Computed values

1. B₂CPt₂Sm (space group I4/mmm, tetragonal), compare: mixture: PBEsol against the same mixture energy in PBEsol above the mixture of its competing phases 26 meV per atom